{"formula": "post-reaction complex of the ligand exchange Ga(CH3)2F + Al(CH3)3 → Ga(CH3)3 + Al(CH3)2F in the gas phase", "case": "S = 0", "xc": "ωB97X-D3(BJ)", "r(Al–F) for the bond made in the reaction [angstrom]": 1.78, "MBO(Al–F) for the bond formed during the reaction": 0.67}
{"formula": "the reactant complex of the gas-phase ligand exchange Nb(CH3)F4 + Al(CH3)3 → Nb(CH3)2F3 + Al(CH3)2F", "case": "singlet", "xc": "ωB97X-D3(BJ)", "r(Al–F) for the bond made in the reaction [angstrom]": 2.03, "MBO(Al–F) for the bond formed during the reaction": 0.25}